monoclinic hafnia, F on the O site next to Lu on the Hf site, charge -1, spin 1/2, on the O site with 3 Hf at a mean 2.08 Å, about C1 symmetry, nucleus: Hf with 6 O at 2.07 to 2.28 Å and 1 F at 2.16 Å, with the most spin by r2SCAN on HSE06 geometries (remark: hardly checked against measurements for such a metal; the orbital term is left out, and may be large; the isotropic part lacks core polarization) -> isotropic component of the ¹⁷⁷Hf hyperfine tensor -13.1 MHz, dipolar ¹⁷⁷Hf hyperfine coupling constant T (A∥ = a<sub>iso</sub> + 2T) 5.53 MHz
hafnium silicate (I4<sub>1</sub>/amd), F on the O site next to an O vacancy defect, charge 0, spin 1/2, about Cs symmetry, nucleus: Hf with 7 O at 2.08 to 2.27 Å, 2.98 Å from the atom with the most spin by PBEsol on HSE06 geometries (remark: hardly checked against measurements for such a metal; this charge is never the stable one; the orbital term is left out, and may be large; the isotropic part lacks core polarization) -> isotropic component of the ¹⁷⁷Hf hyperfine tensor 47.8 MHz, dipolar ¹⁷⁷Hf hyperfine coupling constant T (A∥ = a<sub>iso</sub> + 2T) 2.87 MHz
HfZrO4 (Pc), Y on Zr's site next to interstitial H, polar orthorhombic phase, Hf and Zr in alternate (001) planes, charge -1, spin 1/2, about C1 symmetry, nucleus: Hf with 7 O at 2.04 to 2.28 Å and 1 H at 2.40 Å, 3.38 Å from the atom with the most spin by r2SCAN on HSE06 geometries (remark: hardly checked against measurements for such a metal; this charge is never the stable one; the isotropic part lacks core polarization) -> isotropic component of the ¹⁷⁷Hf hyperfine tensor -12.5 MHz, dipolar ¹⁷⁷Hf hyperfine coupling constant T (A∥ = a<sub>iso</sub> + 2T) 0.71 MHz